First-principles data

* Hf3Se (Cmcm), Zr substituting for Hf (15-fold site), 1 in 18: PBEsol density of states within about 0.4 eV of the Fermi energy 0.630 states/eV per atom
* Zr5TaGe4 (P4/m), In substituting for Ge, 1 in 12: HSE06 (remark: doubtful: it includes the strain energy of another functional's geometry) substitutional energy 2.0 eV
* Na2ZnSnS4 (I-42m): LDA volume 23 Å³ per atom
* Ti2IrRhCo2Al2 (#115), Cu at the Co position (site 1 of 2), on 1 of 8 sublattice sites: BEEF-vdW density of states within about 0.4 eV of the Fermi energy 0.494 states/eV per atom, spin polarization near the Fermi level 35.46 %, M_tot per cell 5.988 Bohr magnetons, maximum spin magnetic moment on a single atom 0.985 Bohr magnetons
* FeCo4Ni4 (I4/mmm), (001) surface, 5.2 Å film: PBEsol+SOC (remark: doubtful: it includes the strain energy of another functional's geometry) surface energy γ 2.8 J m-2
* Ba4SiGe(11-20) slab (#166), 5.5 Å thin film: r2SCAN ionisation energy 2.2 eV
* Ta3B2 (#127), Se at the B position, on 1 of 12 sublattice sites: HLE17 density of states within about 0.4 eV of the Fermi energy 0.278 states/eV per atom
* YZnGe (#194), Ga at the Zn position, on 1 of 12 sublattice sites: r²SCAN+D3(BJ)-ATM density of states within about 0.4 eV of the Fermi energy 0.241 states/eV per atom